{"formula": "RhSi", "sg": "Pnma", "case": "Ca migration by the vacancy mechanism, on Si's site, paired with a vacancy of Si, axes b < a < c", "xc": "PBEsol on r2SCAN geometries", "remark": "not checked against measurements; the host rearranges differently round the pair and the lone vacancy", "solute–vacancy binding energy (positive = attractive) [eV]": 1.18}
{"formula": "Ti3SiC2", "sg": "P63/mmc, no. 194", "case": "Cr diffusion by exchange with a vacancy, on Si's site, paired with a vacancy of Si", "xc": "DFT (r2SCAN)", "remark": "not checked against measurements", "solute–vacancy binding energy (positive = attractive) [eV]": -0.04}
{"formula": "Ti2CN", "sg": "I41/amd, no. 141", "case": "Ti-vacancy-assisted migration of Ti-site Zn, an ordered alloy", "xc": "DFT (r2SCAN)", "remark": "not checked against measurements", "solute–vacancy binding energy (positive = attractive) [eV]": -0.06}
{"formula": "Nb2N", "sg": "P-31m, no. 162", "case": "Ge diffusion by exchange with a vacancy, on Nb's site, paired with a vacancy of Nb", "xc": "PBEsol on r2SCAN geometries", "remark": "not checked against measurements", "solute–vacancy binding energy (positive = attractive) [eV]": 0.75}
{"formula": "TiSi2", "sg": "Cmcm, no. 63", "case": "Al diffusion by exchange with a vacancy, on Si's site, paired with a vacancy of Si, axes a < c < b", "xc": "optB86b-vdW on r2SCAN geometries", "remark": "not checked against measurements", "solute–vacancy binding energy (positive = attractive) [eV]": -0.06}
{"formula": "ScAl", "sg": "Pm-3m, no. 221", "case": "Ti diffusion by exchange with a vacancy, on Sc's site, paired with a vacancy of Sc", "xc": "DFT (r2SCAN)", "remark": "not checked against measurements", "solute–vacancy binding energy (positive = attractive) [eV]": 0.13}
{"formula": "TaSi2", "sg": "P6222, no. 180", "case": "Rh diffusion by exchange with a vacancy, on Ta's site, paired with a vacancy of Ta", "xc": "RPBE on r2SCAN geometries", "remark": "not checked against measurements", "solute–vacancy binding energy (positive = attractive) [eV]": 0.23}
{"formula": "W2C", "sg": "P-31m, no. 162", "case": "Nb diffusion by exchange with a vacancy, on W's site, paired with a vacancy of W", "xc": "RPBE on r2SCAN geometries", "remark": "not checked against measurements", "solute–vacancy binding energy (positive = attractive) [eV]": 0.03}
{"formula": "RuSi", "sg": "Pm-3m, no. 221", "case": "La diffusion by exchange with a vacancy, on Si's site, paired with a vacancy of Si", "xc": "optB86b-vdW on r2SCAN geometries", "remark": "not checked against measurements", "solute–vacancy binding energy (positive = attractive) [eV]": 0.12}
{"formula": "Mo2C", "sg": "Pbcn, no. 60", "case": "Fe diffusion by exchange with a vacancy, on Mo's site, paired with a vacancy of Mo, axes a < c < b", "xc": "DFT (r2SCAN)", "remark": "not checked against measurements", "solute–vacancy binding energy (positive = attractive) [eV]": 0.21}
{"formula": "Al3Sc", "sg": "Pm-3m, no. 221", "case": "Zr diffusion by exchange with a vacancy, starting from Zr on Al's site and a vacancy of Al, whose lowest pair has Zr moved to Sc's site", "xc": "DFT (r2SCAN)", "remark": "not checked against measurements; the host rearranges differently round the pair and the lone vacancy", "solute–vacancy binding energy (positive = attractive) [eV]": 0.61}
{"formula": "ZrB2", "sg": "P6/mmm, no. 191", "case": "Os diffusion by exchange with a vacancy, on Zr's site, paired with a vacancy of Zr", "xc": "DFT (r2SCAN)", "remark": "not checked against measurements; may not be converged with the cell's size", "solute–vacancy binding energy (positive = attractive) [eV]": 0.84}